Calculated properties

W-Os-Ir compound WOsIr2 (P2/m, #10), (001) slab, slab: large by RPBE => adsorption energy of N by RPBE -0.49 eV, adsorption energy of O by RPBE 0.32 eV, adsorption energy of N less that of O by RPBE -0.81 eV